GGA-PBE run on BiLa4Sb (I4mm, No. 107) finished: density of states within about 0.4 eV of the Fermi level = 1.229 states/eV per atom